compound	case	functional	average Bader charge per Ba atom [e]	average Bader charge per Hf atom [e]	average Bader charge per Zr atom [e]	average Bader charge per O atom [e]
Ba-substituted polar orthorhombic Hf0.5Zr0.5O2 with Ba on 3.12% of cation sites and 1.56% of the O sites vacant to compensate it	on a (001) polar-phase template at -3% epitaxial strain, in its own energetically favored orientation, one Zr16Hf15BaO63 quasirandom configuration	r2SCAN+rVV10	1.53	2.72	2.68	-1.35